RbH3O2 (Cc), Se substituting for O (3-fold site), 1 in 12 by HSEsol -> computed largest gap near EF 3.623 eV, computed gap between the highest occupied and lowest unoccupied levels 3.623 eV